{"compound": "FeBeSi", "space_group": "Fdd2", "method": "DFT (r2SCAN)", "mean Bader basin volume (Fe) [Å³]": 13.7, "mean Bader basin volume (Be) [Å³]": 1.9, "mean Bader basin volume (Si) [Å³]": 13.1}
{"compound": "BiP5O14", "space_group": "Pnma", "method": "DFT (r2SCAN)", "mean Bader basin volume (Bi) [Å³]": 16.3, "mean Bader basin volume (P) [Å³]": 2.9, "mean Bader basin volume (O) [Å³]": 16.0}
{"compound": "LiNiScF6", "space_group": "P42nm", "method": "r2SCAN+U", "mean Bader basin volume (Li) [Å³]": 3.0, "mean Bader basin volume (Ni) [Å³]": 8.8, "mean Bader basin volume (Sc) [Å³]": 8.1, "mean Bader basin volume (F) [Å³]": 13.8}
{"compound": "Y2Ni3IrGa4", "space_group": "P-4m2", "method": "DFT (r2SCAN)", "mean Bader basin volume (Y) [Å³]": 15.2, "mean Bader basin volume (Ni) [Å³]": 16.0, "mean Bader basin volume (Ir) [Å³]": 22.8, "mean Bader basin volume (Ga) [Å³]": 15.6}
{"compound": "BaY2PdSe4", "space_group": "Cmcm", "method": "r2SCAN+rVV10", "mean Bader basin volume (Ba) [Å³]": 26.1, "mean Bader basin volume (Y) [Å³]": 15.3, "mean Bader basin volume (Pd) [Å³]": 21.0, "mean Bader basin volume (Se) [Å³]": 32.0}
{"compound": "Ca3Zn2Al9", "space_group": "Immm", "method": "DFT (r2SCAN)", "mean Bader basin volume (Ca) [Å³]": 14.0, "mean Bader basin volume (Zn) [Å³]": 21.5, "mean Bader basin volume (Al) [Å³]": 21.2}
{"compound": "Ba11Nb6S28", "space_group": "P1", "method": "r2SCAN+rVV10", "mean Bader basin volume (Ba) [Å³]": 26.2, "mean Bader basin volume (Nb) [Å³]": 11.9, "mean Bader basin volume (S) [Å³]": 27.9}
{"compound": "Ag3TcBr6Cl2", "space_group": "C2/m", "method": "r2SCAN+rVV10", "mean Bader basin volume (Ag) [Å³]": 19.0, "mean Bader basin volume (Tc) [Å³]": 13.9, "mean Bader basin volume (Br) [Å³]": 31.4, "mean Bader basin volume (Cl) [Å³]": 27.2}